β-Ga2O3 in C2/m, interstitial O, charge +1, spin 1/2, about C1 symmetry; DD-PBE0 on HSE06 geometries; total spin population on the Ga atoms: -0.01 electrons; total spin population on the O atoms: 1.01 electrons
monoclinic GaInO4Zn in P2/m, No. 10, vacant O site adjacent to a vacant Zn site, Ga and Zn arranged in rows, defect charge +1, total spin 1/2, O position surrounded by 2 Ga and 2 Zn at an average distance of 1.99 Å, approximate point group C1; r2SCAN on HSE06 geometries; total spin population on the Ga atoms: -0.01 electrons; total spin population on the In atoms: -0.02 electrons; total spin population on the O atoms: 1.00 electrons; total spin population on the Zn atoms: 0.03 electrons
wurtzite GaN, vacant Ga site adjacent to an interstitial H atom, q = 0, S = 1, approx. Cs point group; PBEsol on HSE06 geometries; total spin population on the Ga atoms: 0.01 electrons; total spin population on the H atoms: 0.01 electrons; total spin population on the N atoms: 1.98 electrons